[r²SCAN] monoclinic La2RhSn2 (space group #12): bare plasma frequency ωpl = 2.32 eV, √⟨v_F²⟩ = 3.65 ×10⁵ m/s, bulk resistivity × electron mean free path = 35.9 ×10⁻¹⁶ Ω m², lowest plasma frequency ωp = 1.46 eV, ħω_p (max) = 3.26 eV, resistivity–mean free path product along the best axis = 19.6 ×10⁻¹⁶ Ω m²
[r²SCAN] Fe4ZnAl5 (space group Pmmm): bare plasma frequency ωpl = 2.13 eV, √⟨v_F²⟩ = 2.70 ×10⁵ m/s, bulk resistivity × electron mean free path = 31.8 ×10⁻¹⁶ Ω m², lowest plasma frequency ωp = 1.84 eV, ħω_p (max) = 2.62 eV, resistivity–mean free path product along the best axis = 23.5 ×10⁻¹⁶ Ω m²
[r²SCAN] LaIrGeO (space group P4/nmm): bare plasma frequency ωpl = 2.54 eV, √⟨v_F²⟩ = 5.03 ×10⁵ m/s, bulk resistivity × electron mean free path = 41.7 ×10⁻¹⁶ Ω m², lowest plasma frequency ωp = 0.68 eV, ħω_p (max) = 3.08 eV, resistivity–mean free path product along the best axis = 29.3 ×10⁻¹⁶ Ω m²
[r²SCAN] monoclinic Sc6C2NSe3 (space group #12): bare plasma frequency ωpl = 3.01 eV, √⟨v_F²⟩ = 4.96 ×10⁵ m/s, bulk resistivity × electron mean free path = 28.0 ×10⁻¹⁶ Ω m², lowest plasma frequency ωp = 2.40 eV, ħω_p (max) = 3.30 eV, resistivity–mean free path product along the best axis = 24.0 ×10⁻¹⁶ Ω m²
[r²SCAN] hexagonal EuTl2 (space group #194): bare plasma frequency ωpl = 1.98 eV, √⟨v_F²⟩ = 4.64 ×10⁵ m/s, bulk resistivity × electron mean free path = 63.5 ×10⁻¹⁶ Ω m², lowest plasma frequency ωp = 1.60 eV, ħω_p (max) = 2.14 eV, resistivity–mean free path product along the best axis = 56.9 ×10⁻¹⁶ Ω m²
[r²SCAN] orthorhombic Ca2Ni4Ge3 (space group #64): bare plasma frequency ωpl = 3.51 eV, √⟨v_F²⟩ = 3.58 ×10⁵ m/s, bulk resistivity × electron mean free path = 15.7 ×10⁻¹⁶ Ω m², lowest plasma frequency ωp = 3.29 eV, ħω_p (max) = 3.86 eV, resistivity–mean free path product along the best axis = 14.0 ×10⁻¹⁶ Ω m²
[r²SCAN] tetragonal SrMg2In9 (space group #123): bare plasma frequency ωpl = 6.48 eV, √⟨v_F²⟩ = 9.75 ×10⁵ m/s, bulk resistivity × electron mean free path = 12.1 ×10⁻¹⁶ Ω m², lowest plasma frequency ωp = 5.69 eV, ħω_p (max) = 6.84 eV, resistivity–mean free path product along the best axis = 11.2 ×10⁻¹⁶ Ω m²
[r²SCAN] Y6AuSe3S2 (space group C2/m): bare plasma frequency ωpl = 2.38 eV, √⟨v_F²⟩ = 3.72 ×10⁵ m/s, bulk resistivity × electron mean free path = 35.2 ×10⁻¹⁶ Ω m², lowest plasma frequency ωp = 2.21 eV, ħω_p (max) = 2.50 eV, resistivity–mean free path product along the best axis = 31.9 ×10⁻¹⁶ Ω m²
[r²SCAN] tetragonal Ti4Co5In (space group #123): bare plasma frequency ωpl = 3.43 eV, √⟨v_F²⟩ = 3.72 ×10⁵ m/s, bulk resistivity × electron mean free path = 16.5 ×10⁻¹⁶ Ω m², lowest plasma frequency ωp = 2.29 eV, ħω_p (max) = 3.88 eV, resistivity–mean free path product along the best axis = 13.2 ×10⁻¹⁶ Ω m²
[r²SCAN] orthorhombic Nb6W5Al (space group #71): bare plasma frequency ωpl = 4.54 eV, √⟨v_F²⟩ = 4.81 ×10⁵ m/s, bulk resistivity × electron mean free path = 12.3 ×10⁻¹⁶ Ω m², lowest plasma frequency ωp = 4.19 eV, ħω_p (max) = 4.70 eV, resistivity–mean free path product along the best axis = 11.1 ×10⁻¹⁶ Ω m²
[r²SCAN] CeFe4Al8 (space group I4/mmm): bare plasma frequency ωpl = 2.31 eV, √⟨v_F²⟩ = 2.40 ×10⁵ m/s, bulk resistivity × electron mean free path = 23.9 ×10⁻¹⁶ Ω m², lowest plasma frequency ωp = 2.26 eV, ħω_p (max) = 2.40 eV, resistivity–mean free path product along the best axis = 22.4 ×10⁻¹⁶ Ω m²
[r²SCAN] tetragonal Sc5PdIn4 (space group #123): bare plasma frequency ωpl = 3.79 eV, √⟨v_F²⟩ = 4.42 ×10⁵ m/s, bulk resistivity × electron mean free path = 16.8 ×10⁻¹⁶ Ω m², lowest plasma frequency ωp = 3.40 eV, ħω_p (max) = 3.97 eV, resistivity–mean free path product along the best axis = 15.0 ×10⁻¹⁶ Ω m²